DFT results

| Compound | Symmetry | Functional | Remark | Frequency of the lowest Γ-point optical mode (negative values denote imaginary frequencies) [cm^-1] |
|---|---|---|---|---|
| Ti2CoPd | P4/mmm | MACE-MPA-0 (machine-learned potential) | - | 78.66 |
| TiNbAl6 | C2/m, no. 12 | DFT-PBEsol | - | 163.0 |
| MgIn2 | C2/c, no. 15 | DFT-PBEsol | - | 30.86 |
| Rb2VF2Br4 | I4/mmm, no. 139 | MACE-MPA-0 (machine-learned potential) | - | -25.96 |
| Rh8Ni | I4/mmm, no. 139 | DFT-PBEsol | - | 147.0 |
| BaZnGa | Pnma, no. 62 | DFT-PBEsol | - | 50.45 |
| Rb2SrSn2Se4 | C2/m, no. 12 | DFT-PBEsol | - | 30.76 |
| CaNi2Ga2 | I4/mmm, no. 139 | DFT-PBEsol | - | 118.1 |
| MnV2S6 | C2/m, no. 12 | rVV10 | - | -119.4 |
| PtAg2Cu3 | R3m, no. 160 | EAM (force field) | - | 35.60 |
| Cs2KIrF6 | Fm-3m | BLYP | - | 58.39 |
| GaB2As2Sb | Imm2 | DFT-PBEsol | - | 68.49 |
| Ta8Nb | I4/mmm, no. 139 | DFT-PBEsol | - | 80.32 |
| SrMgAg | P4/nmm, no. 129 | DFT-PBEsol | - | 69.70 |
| Li6S2Se | I4/mmm, no. 139 | PET-OMat-S (machine-learned potential) | - | 115.3 |
| Zr4AlAs | P4/mcc | PET-OMAD-S (machine-learned potential) | - | 92.55 |
| LaAt3 | Cmcm | rVV10 | - | 33.91 |
| SrFe2ZrO6 | Pmn21, no. 31 | CHGNet 0.3.0 (machine-learned potential) | not the ground state | 89.30 |
| Fe4Co4PtNi | Amm2, no. 38 | DFT-PBEsol | - | 99.27 |
| Mo3N2 | R-3m | DFT-PBEsol | - | 119.4 |
| VIrGa | P-62m | DFT-PBEsol | - | 83.37 |
| LaScNi2Si2 | P-3m1, no. 164 | DFT-PBEsol | - | 104.1 |
| HfTi4N5 | Immm, no. 71 | PET-OMat-S (machine-learned potential) | - | 129.6 |
| Sc2InSe | R-3m, no. 166 | DFT-PBEsol | - | 100.9 |
| In2Ga2STe3 | R3m, no. 160 | SevenNet-l3i5 (machine-learned potential) | - | 39.31 |
| Nb2IrSi2 | P4/mbm | PET-OMat-S (machine-learned potential) | - | 57.57 |
| Ru7Co | P-6m2, no. 187 | DFT (r2SCAN) | - | 64.41 |
| NbW4Mo5 | P4/mmm | DFT-PBEsol | - | 56.54 |
| Rh2Pd3 | R-3m | DFT-PBEsol | - | 62.55 |
| Ba3IrO6 | C2/m, no. 12 | DFT-PBEsol | not the ground state | 68.09 |
| Ca5Ag | C2/m | PET-MAD-S 1.6 (machine-learned potential) | - | 37.39 |
| Sr2NiCu | R3m, no. 160 | MACE-MPA-0 (machine-learned potential) | - | 74.82 |